First-principles data

Formula  Space group  Case  Theory  Remark  Surface energy γ [J m⁻²]
(11-20) AgAl7 surface  R-3m  4.3 Å film  hybrid DFT (HSE06)  doubtful: it includes the strain energy of another functional's geometry  1.00
BeZn2Te3  Imm2  (100) surface, 6.3 Å film  PBEsol+D3  doubtful: it includes the strain energy of another functional's geometry  0.63
CdSe (cadmium selenide)  P4_2/mnm  (101)-oriented surface, 11.2 Å film  DFT-PBEsol  -  0.33
Ca3ZnAl3Sn2  P-62m  (10-10) surface, 12.6 Å film  PET-OMat-S (machine-learned potential)  -  0.69
(100) Cs2SbOF5 surface  I4mm  9.5 Å film  DFT-PBEsol  -  0.11
(10-10) HCoO2 surface  R-3m  8.2 Å film  DFT (r2SCAN)  -  2.79
(001) K2Ag2GeSe4 surface  Fddd  10.7 Å film  DFT (r2SCAN)  -  0.21
(11-20) MnCuGa surface  P6_3/mmc  8.2 Å film  hybrid DFT (HSE06)  doubtful: it includes the strain energy of another functional's geometry  1.19